First-principles data

Calculations on a (100) slab of Al1 Ga2 O6 V1 [C2/c] (outermost layer Ga, subsurface O, from the bulk band edges) with r2SCAN+U yield an ionisation energy of 6.33 eV.